Relaxed structures from a DFT study of the In vacancy at the P core of the 90° Shockley partial in InP (F-43m)

They can include metastable forms and reference structures, such as a clean host or a free molecule. Learned potentials proposed many of the starting structures, and made any amorphous part.

The defect in the dipole's cell (In287P288, charge -3), relaxed in r2SCAN:
575
Lattice="20.4103 -20.5032 0.021 22.9027 20.5032 -0.0398 0 0 16.707" pbc="T T T"
In 23.617 -16.673 0.013
In 21.083 -9.832 0.005
P 21.113 -7.276 0.006
P 28.232 -7.324 0.009
In 30.626 -6.525 0.031
In 8.946 -6.372 0.011
In 23.522 -6.414 0.007
P 30.559 -3.978 0.038
P 23.628 -3.869 -0.002
P 8.846 -3.815 0.016
In 3.959 -2.988 0.01
In 18.919 -2.98 0.002
In 25.997 -2.889 0.002
P 19.357 -0.448 -0.004
In 1.118 0.416 0.013
In 8.191 0.401 0.039
P 22.096 2.979 -0.009
P 15.013 3.112 -0.012
In 24.535 3.833 -0.011
In 17.39 3.91 0.001
P 24.619 6.4 -0.013
P 17.447 6.456 0.01
In 27.049 7.233 -0.017
In 19.844 7.287 -0.003
P 12.647 9.804 -0.004
P 19.841 9.839 0.008
P 27.061 9.804 -0.019
In 15.031 10.673 0.046
In 22.242 10.688 -0.011
In 29.477 10.67 -0.008
P 22.179 13.246 -0.007
P 29.437 13.238 -0.022
In 17.359 14.089 0.025
In 24.585 14.094 -0.022
P 24.452 16.651 -0.029
In 19.614 17.517 -0.007
P 37.652 -3.87 0.063
P 3.546 -0.449 0.073
In 37.277 0.37 0.069
In 30.406 0.587 0.123
P 14.974 13.225 0.117
In 14.549 0.6 0.202
In 32.967 -3.487 0.275
P 32.947 0.684 0.965
In 12.062 0.597 1.469
P 33.155 2.764 1.755
P 12.743 -3.72 1.931
In 25.41 0.357 1.935
In 12.664 -6.3 2.03
P 25.749 2.936 2.048
P 11.435 3.042 2.02
In 35.615 3.681 1.991
In 28.228 3.752 2.027
In 6.764 3.892 2.036
P 35.535 6.303 2.032
In 9.076 7.285 2.036
P 17.626 -17.518 2.089
In 20.027 -16.667 2.099
P 19.913 -14.11 2.093
P 27.094 -14.065 2.071
In 15.038 -13.274 2.087
In 22.314 -13.263 2.095
P 15.038 -10.688 2.083
P 22.265 -10.711 2.092
P 29.457 -10.678 2.084
In 24.662 -9.859 2.098
In 31.866 -9.867 2.1
In 10.214 -9.773 2.106
In 17.46 -9.827 2.094
P 17.503 -7.26 2.1
P 24.664 -7.318 2.097
P 31.841 -7.332 2.114
P 10.225 -7.181 2.098
In 27.062 -6.486 2.108
In 19.928 -6.407 2.097
P 27.042 -3.966 2.068
P 5.219 -3.826 2.11
P 20.067 -3.85 2.106
In 29.379 -3.07 2.124
In 22.494 -2.971 2.088
In 7.64 -2.921 2.143
In 15.27 -2.926 2.063
In 36.54 -2.856 2.142
P 15.906 -0.441 2.122
P 22.922 -0.44 2.078
P 35.957 -0.423 2.057
In 4.791 0.424 2.138
In 18.281 0.427 2.114
In 40.858 0.428 2.067
P 4.402 2.971 2.076
P 18.519 2.987 2.087
In 20.923 3.845 2.081
In 13.797 3.948 2.052
P 28.269 6.345 2.056
P 21.014 6.408 2.084
P 13.848 6.482 2.087
In 30.705 7.201 2.112
In 16.249 7.285 2.097
In 23.424 7.263 2.075
P 16.239 9.832 2.12
P 23.44 9.827 2.079
P 30.71 9.8 2.078
In 18.632 10.683 2.095
In 25.854 10.678 2.07
P 18.571 13.232 2.102
P 25.809 13.245 2.07
In 20.96 14.094 2.082
In 28.224 14.115 2.071
P 20.826 16.644 2.077
In 23.213 17.504 2.059
P 22.864 20.052 2.058
In 34.194 -6.387 2.24
P 30.289 -0.787 2.22
P 7.245 -0.381 2.258
P 34.151 -3.8 2.418
P 12.322 -0.422 3.859
In 28.875 0.262 3.979
In 37.256 0.4 4.024
P 13.846 -7.2 4.148
In 11.636 -2.887 4.091
P 26.421 -0.476 4.126
P 29.382 2.81 4.119
P 14.933 2.977 4.125
P 36.887 2.964 4.124
P 7.886 3.102 4.147
In 31.938 3.361 4.071
In 24.547 3.818 4.125
In 39.291 3.837 4.134
In 10.276 3.94 4.119
P 31.931 6.109 4.11
P 10.267 6.481 4.127
In 27.058 7.241 4.131
In 34.294 7.168 4.117
P 27.085 9.822 4.149
P 21.232 -17.527 4.188
In 23.63 -16.673 4.189
P 16.292 -14.1 4.173
P 23.512 -14.119 4.183
In 18.702 -13.25 4.179
In 25.906 -13.264 4.178
P 11.413 -10.725 4.171
P 18.673 -10.69 4.178
P 25.852 -10.717 4.182
In 28.25 -9.882 4.179
In 13.819 -9.793 4.161
In 21.083 -9.838 4.181
P 28.238 -7.352 4.189
P 21.116 -7.282 4.183
In 30.646 -6.568 4.219
In 16.294 -6.374 4.184
In 23.52 -6.413 4.183
In 9.022 -6.248 4.189
P 30.568 -4.077 4.164
P 23.634 -3.865 4.184
P 37.68 -3.872 4.204
P 16.41 -3.808 4.196
P 9.059 -3.639 4.201
In 3.93 -2.998 4.187
In 18.878 -2.967 4.187
In 26.044 -3.003 4.177
P 3.549 -0.453 4.182
P 19.347 -0.436 4.247
P 39.717 -0.429 4.167
In 1.141 0.424 4.168
In 14.719 0.402 4.199
In 21.786 0.426 4.185
P 22.107 2.98 4.165
In 17.323 3.839 4.165
P 17.412 6.401 4.181
P 24.63 6.394 4.152
In 12.662 7.301 4.173
In 19.812 7.254 4.17
P 12.642 9.838 4.183
P 19.823 9.812 4.178
In 15.036 10.674 4.203
In 22.223 10.672 4.166
In 29.508 10.71 4.152
P 22.165 13.23 4.169
P 29.504 13.298 4.151
In 17.381 14.094 4.192
In 24.568 14.084 4.156
P 24.432 16.64 4.152
In 19.629 17.529 4.17
P 15.001 13.218 4.253
In 8.366 0.583 4.389
In 32.762 -2.883 4.454
P 32.089 -0.475 5.15
In 10.851 0.588 5.658
P 30.078 -0.675 6.06
P 15.047 -10.664 6.249
P 36.174 -0.464 6.176
In 25.37 0.426 6.238
In 40.901 0.441 6.232
P 11.444 3.037 6.181
P 25.719 2.975 6.234
In 20.91 3.836 6.245
In 28.187 3.779 6.178
In 35.659 3.813 6.224
In 13.833 3.865 6.227
P 13.842 6.423 6.244
P 28.262 6.355 6.212
P 35.561 6.387 6.223
In 30.723 7.136 6.165
In 23.419 7.249 6.236
In 9.074 7.276 6.229
P 30.715 9.751 6.21
In 25.847 10.663 6.232
P 25.796 13.227 6.24
In 28.208 14.095 6.227
In 23.22 17.512 6.248
P 22.915 20.066 6.243
P 17.619 -17.512 6.275
In 20.026 -16.663 6.278
P 19.912 -14.104 6.272
P 27.091 -14.074 6.281
In 22.317 -13.256 6.272
In 15.066 -13.236 6.255
P 22.274 -10.7 6.271
P 29.454 -10.686 6.271
In 31.857 -9.866 6.301
In 10.21 -9.803 6.251
In 17.47 -9.821 6.263
In 24.673 -9.839 6.265
P 17.513 -7.26 6.26
P 24.688 -7.292 6.272
P 31.845 -7.337 6.317
P 10.221 -7.205 6.266
In 27.091 -6.463 6.274
In 19.936 -6.407 6.269
In 12.658 -6.314 6.258
P 5.194 -3.853 6.265
P 20.076 -3.852 6.267
P 27.146 -3.924 6.278
P 12.729 -3.726 6.27
In 29.546 -3.16 6.27
In 22.502 -2.98 6.273
In 36.475 -3.004 6.275
In 7.604 -2.929 6.265
In 15.234 -2.915 6.306
P 6.996 -0.438 6.321
P 22.942 -0.447 6.273
In 4.627 0.416 6.308
In 18.119 0.435 6.318
P 33.268 2.864 6.302
P 4.39 2.975 6.264
P 18.494 2.982 6.258
In 6.763 3.88 6.263
P 21.006 6.401 6.257
In 16.232 7.273 6.266
P 16.23 9.825 6.286
P 23.432 9.814 6.25
In 18.629 10.667 6.267
P 18.576 13.216 6.272
In 20.963 14.09 6.261
P 20.834 16.643 6.256
In 34.213 -6.442 6.36
P 34.13 -3.909 6.391
P 15.655 -0.377 6.424
In 33.806 0.344 6.805
P 10.579 -0.439 8.033
In 29.099 0.389 8.221
In 37.35 0.391 8.231
In 13.835 -9.809 8.343
P 13.883 -7.235 8.325
In 11.26 -2.911 8.259
P 26.602 -0.443 8.295
P 39.757 -0.45 8.327
In 21.78 0.436 8.344
P 29.402 2.941 8.281
P 36.886 2.938 8.327
P 7.944 2.976 8.328
P 22.088 2.987 8.342
P 15.015 3.112 8.338
In 31.891 3.734 8.308
In 24.521 3.839 8.321
In 39.292 3.846 8.327
In 10.303 3.893 8.28
In 17.391 3.914 8.349
P 31.894 6.328 8.312
P 10.264 6.439 8.309
P 24.617 6.402 8.33
In 27.049 7.228 8.303
In 34.313 7.227 8.31
In 12.664 7.257 8.334
In 19.842 7.29 8.348
P 27.059 9.798 8.319
In 29.483 10.646 8.292
In 22.239 10.684 8.343
P 29.437 13.219 8.31
In 24.582 14.09 8.334
P 24.451 16.647 8.336
In 19.616 17.497 8.341
P 21.234 -17.525 8.368
In 23.626 -16.662 8.37
P 16.283 -14.093 8.354
P 23.522 -14.103 8.361
In 18.7 -13.243 8.359
In 25.903 -13.203 8.352
P 11.413 -10.682 8.354
P 18.672 -10.679 8.357
P 25.876 -10.657 8.356
In 21.086 -9.825 8.359
In 28.28 -9.817 8.354
P 21.125 -7.266 8.362
P 28.299 -7.269 8.365
In 8.942 -6.38 8.353
In 16.322 -6.397 8.352
In 23.537 -6.4 8.362
In 30.702 -6.426 8.393
P 30.784 -3.875 8.385
P 37.663 -3.912 8.363
P 8.843 -3.822 8.364
P 16.469 -3.842 8.351
P 23.669 -3.844 8.364
In 3.957 -2.989 8.367
In 18.915 -2.981 8.362
In 26.082 -2.967 8.358
P 3.559 -0.448 8.443
P 19.364 -0.448 8.355
In 1.14 0.424 8.4
In 8.19 0.4 8.393
P 17.445 6.46 8.354
P 12.648 9.796 8.353
P 19.835 9.843 8.36
In 15.034 10.66 8.38
P 14.986 13.205 8.427
P 22.175 13.242 8.351
In 17.376 14.051 8.361
In 33.195 -3.062 8.601
In 14.549 0.6 8.553
P 33.969 -0.614 9.281
In 12.062 0.595 9.818
P 36.015 -0.612 10.192
P 12.743 -3.716 10.281
P 17.639 -17.51 10.444
P 19.922 -14.097 10.444
P 27.093 -14.064 10.425
In 15.029 -13.273 10.442
In 22.325 -13.243 10.446
P 15.034 -10.687 10.439
P 22.289 -10.686 10.443
P 29.45 -10.681 10.44
In 10.214 -9.763 10.44
In 17.46 -9.826 10.447
In 24.688 -9.818 10.446
P 24.716 -7.266 10.448
P 10.225 -7.174 10.442
In 27.119 -6.413 10.447
In 12.664 -6.296 10.377
P 27.218 -3.862 10.443
In 15.268 -2.922 10.414
P 30.026 -0.489 10.413
P 22.946 -0.429 10.435
In 25.404 0.428 10.395
In 40.834 0.438 10.443
P 4.407 2.971 10.431
P 11.437 3.039 10.371
P 18.52 2.995 10.439
P 25.72 2.982 10.411
In 35.539 3.704 10.4
In 28.182 3.803 10.389
In 6.767 3.893 10.39
In 13.799 3.944 10.404
In 20.923 3.854 10.44
P 35.512 6.314 10.399
P 21.015 6.415 10.438
P 28.252 6.38 10.401
P 13.851 6.477 10.439
In 9.073 7.283 10.39
In 16.253 7.281 10.447
In 23.429 7.259 10.429
In 30.677 7.252 10.384
P 23.441 9.823 10.432
P 30.702 9.834 10.397
In 25.857 10.671 10.415
P 25.81 13.237 10.421
In 20.958 14.089 10.441
In 28.225 14.11 10.405
P 20.813 16.643 10.439
In 23.205 17.504 10.42
P 22.841 20.052 10.426
In 20.043 -16.654 10.454
In 31.857 -9.887 10.455
P 31.835 -7.354 10.472
P 17.508 -7.257 10.454
In 19.935 -6.402 10.451
P 5.221 -3.831 10.458
P 20.083 -3.841 10.46
In 36.51 -3.125 10.487
In 22.514 -2.967 10.451
In 29.62 -3.027 10.454
In 7.642 -2.924 10.493
P 15.908 -0.437 10.473
In 4.802 0.425 10.503
In 18.282 0.436 10.467
P 33.029 2.884 10.476
P 16.24 9.827 10.465
In 18.632 10.682 10.454
P 18.566 13.234 10.467
In 34.215 -6.521 10.575
P 7.253 -0.383 10.615
P 34.157 -3.995 10.743
In 32.358 0.412 10.982
P 12.324 -0.417 12.209
In 11.639 -2.881 12.441
P 21.246 -17.525 12.538
In 23.64 -16.664 12.541
P 16.289 -14.104 12.522
P 23.516 -14.109 12.534
In 25.909 -13.25 12.53
In 18.704 -13.25 12.529
P 11.423 -10.658 12.524
P 18.681 -10.686 12.528
P 25.858 -10.699 12.533
In 28.253 -9.86 12.532
In 13.836 -9.759 12.515
In 21.092 -9.829 12.531
P 21.135 -7.271 12.532
P 28.242 -7.321 12.542
P 13.854 -7.173 12.499
In 16.303 -6.359 12.535
In 23.541 -6.394 12.533
In 9.027 -6.238 12.536
P 30.621 -4.03 12.549
P 16.414 -3.795 12.545
P 23.68 -3.842 12.533
In 3.932 -3.004 12.539
In 18.881 -2.957 12.535
In 26.097 -2.975 12.537
P 3.544 -0.458 12.536
P 26.465 -0.431 12.544
P 39.551 -0.436 12.467
In 1.136 0.423 12.527
In 14.72 0.406 12.549
In 28.873 0.424 12.497
In 37.047 0.411 12.486
P 14.936 2.979 12.478
P 22.105 2.986 12.524
P 29.377 2.958 12.5
P 36.868 2.972 12.469
P 7.887 3.098 12.499
In 17.326 3.844 12.521
In 24.544 3.823 12.528
In 39.297 3.832 12.478
In 10.277 3.934 12.47
In 31.846 3.859 12.509
P 17.413 6.407 12.538
P 24.632 6.397 12.514
P 31.872 6.427 12.501
P 10.266 6.475 12.477
In 27.057 7.249 12.504
In 12.663 7.288 12.527
In 19.815 7.258 12.529
In 34.318 7.256 12.483
P 12.645 9.823 12.533
P 19.823 9.817 12.539
P 27.086 9.829 12.502
In 22.228 10.671 12.523
In 29.497 10.741 12.481
P 22.166 13.23 12.527
P 29.504 13.321 12.492
In 24.572 14.079 12.51
P 24.431 16.636 12.506
In 19.607 17.529 12.524
In 30.649 -6.554 12.559
P 37.658 -3.873 12.623
P 9.062 -3.632 12.551
P 19.355 -0.427 12.595
In 21.797 0.434 12.552
In 15.05 10.626 12.57
P 15.016 13.162 12.62
In 17.379 14.078 12.571
In 8.373 0.58 12.744
In 32.917 -3.072 12.8
P 32.347 -0.589 13.443
In 10.856 0.588 14.014
P 30.327 -0.572 14.388
P 11.445 3.037 14.536
P 33.232 3.142 14.541
P 17.626 -17.516 14.607
In 20.033 -16.666 14.62
P 19.913 -14.106 14.621
P 27.089 -14.077 14.63
In 22.317 -13.253 14.623
In 15.101 -13.199 14.61
P 22.278 -10.694 14.623
P 29.448 -10.693 14.617
P 15.064 -10.632 14.6
In 31.852 -9.881 14.643
In 10.221 -9.757 14.614
In 17.487 -9.804 14.614
In 24.677 -9.826 14.617
P 24.699 -7.276 14.624
P 10.228 -7.169 14.622
P 17.523 -7.246 14.609
In 19.946 -6.4 14.617
In 27.097 -6.417 14.627
In 12.667 -6.292 14.612
P 5.199 -3.855 14.618
P 20.078 -3.847 14.608
P 12.733 -3.709 14.624
In 22.501 -2.972 14.618
In 29.55 -3.043 14.607
In 7.608 -2.928 14.618
P 22.956 -0.446 14.623
In 40.806 0.427 14.552
P 25.724 2.95 14.616
P 4.391 2.973 14.616
P 18.495 2.986 14.614
In 20.912 3.836 14.611
In 28.175 3.785 14.606
In 6.764 3.878 14.614
In 13.835 3.864 14.583
In 35.673 3.904 14.566
P 13.844 6.421 14.6
P 21.01 6.402 14.613
P 28.254 6.376 14.597
P 35.59 6.465 14.572
In 9.073 7.269 14.576
In 16.237 7.266 14.632
In 23.424 7.251 14.602
In 30.654 7.315 14.576
P 23.439 9.816 14.607
P 30.694 9.882 14.579
In 18.629 10.673 14.63
In 25.854 10.664 14.594
P 25.802 13.227 14.595
In 20.96 14.098 14.616
In 28.214 14.094 14.585
P 20.822 16.653 14.607
In 23.212 17.516 14.594
P 22.851 20.066 14.566
P 31.829 -7.348 14.66
In 34.221 -6.526 14.721
P 27.161 -3.872 14.651
In 36.465 -2.963 14.708
In 15.239 -2.905 14.658
P 6.999 -0.439 14.674
P 36.049 -0.43 14.657
In 4.63 0.414 14.656
In 18.12 0.439 14.668
In 25.417 0.372 14.745
P 16.235 9.818 14.666
P 18.571 13.225 14.652
P 34.149 -3.972 14.816
P 15.656 -0.369 14.775
In 33.749 0.709 15.226
P 10.581 -0.435 16.389
In 11.263 -2.906 16.617
P 36.918 2.946 16.618
P 29.531 3.006 16.64
In 10.304 3.895 16.634
In 31.921 4.007 16.584
P 21.225 -17.532 16.716
P 16.295 -14.09 16.703
P 23.51 -14.115 16.712
In 18.706 -13.243 16.713
In 25.892 -13.224 16.703
P 18.671 -10.681 16.709
P 25.852 -10.683 16.708
P 11.436 -10.623 16.712
In 28.256 -9.861 16.704
In 13.858 -9.777 16.698
P 13.894 -7.21 16.678
In 16.332 -6.385 16.704
P 16.472 -3.834 16.702
P 26.762 -0.489 16.684
P 39.722 -0.442 16.672
In 21.776 0.424 16.692
P 7.944 2.978 16.681
In 39.307 3.845 16.663
P 10.264 6.441 16.66
P 31.918 6.537 16.66
In 12.663 7.262 16.686
In 34.366 7.301 16.676
